DFT results

At the r²SCAN level, NiCuSb$_{2}$ in P-3m1 shows an interband ε$_{2}$ at 0.5 eV of 42, an interband ε$_{2}$ at 0.75 eV of 37, an interband ε$_{2}$ at 1 eV of 49, an interband ε$_{2}$ at 1.25 eV of 49, an interband ε$_{2}$ at 1.5 eV of 36 and an interband ε$_{2}$ at 2 eV of 19.

According to r²SCAN, Mg5Zn3 in I4/mmm has an interband ε$_{2}$ at 0.5 eV of 126, an interband ε$_{2}$ at 0.75 eV of 81, an interband ε$_{2}$ at 1 eV of 39, an interband ε$_{2}$ at 1.25 eV of 29, an interband ε$_{2}$ at 1.5 eV of 40 and an interband ε$_{2}$ at 2 eV of 15.

According to r²SCAN, CaAgAl4 in Cmcm has an interband ε$_{2}$ at 0.5 eV of 80, an interband ε$_{2}$ at 0.75 eV of 62, an interband ε$_{2}$ at 1 eV of 43, an interband ε$_{2}$ at 1.25 eV of 35, an interband ε$_{2}$ at 1.5 eV of 35 and an interband ε$_{2}$ at 2 eV of 34.

At the r²SCAN level, U2Co3Ge in P63/mmc shows an interband ε$_{2}$ at 0.5 eV of 56, an interband ε$_{2}$ at 0.75 eV of 45, an interband ε$_{2}$ at 1 eV of 47, an interband ε$_{2}$ at 1.25 eV of 46, an interband ε$_{2}$ at 1.5 eV of 42 and an interband ε$_{2}$ at 2 eV of 36.

At the r²SCAN level, Ta$_{3}$RuPt$_{2}$ in Pmma shows an interband ε$_{2}$ at 0.5 eV of 91, an interband ε$_{2}$ at 0.75 eV of 60, an interband ε$_{2}$ at 1 eV of 45, an interband ε$_{2}$ at 1.25 eV of 34, an interband ε$_{2}$ at 1.5 eV of 33 and an interband ε$_{2}$ at 2 eV of 27.

At the r²SCAN level, Zr$_{4}$Rh$_{3}$Ge in Pm shows an interband ε$_{2}$ at 0.5 eV of 73, an interband ε$_{2}$ at 0.75 eV of 53, an interband ε$_{2}$ at 1 eV of 43, an interband ε$_{2}$ at 1.25 eV of 36, an interband ε$_{2}$ at 1.5 eV of 32 and an interband ε$_{2}$ at 2 eV of 24.

According to r²SCAN, SrYNi$_{2}$P$_{2}$ in P-3m1 has an interband ε$_{2}$ at 0.5 eV of 24, an interband ε$_{2}$ at 0.75 eV of 34, an interband ε$_{2}$ at 1 eV of 22, an interband ε$_{2}$ at 1.25 eV of 13, an interband ε$_{2}$ at 1.5 eV of 8.9 and an interband ε$_{2}$ at 2 eV of 11.

According to r²SCAN, LaPdP in P6$_{3}$/mmc has an interband ε$_{2}$ at 3 eV of 13 and an interband ε$_{2}$ at 5 eV of 9.1.